Simulation summary

crystal	case	functional	remark	lattice constant a [angstrom]	lattice parameter b [angstrom]	lattice constant c [angstrom]
Mg-doped polar orthorhombic ZrO2 (Pca2₁) with Mg on 3.12% of cation sites and charge-compensating vacancies on 1.56% of O sites	(001) film at +1% biaxial strain, one quasi-random Zr31MgO63 cell	r2SCAN	not checked against measurements	5.330	5.121	5.079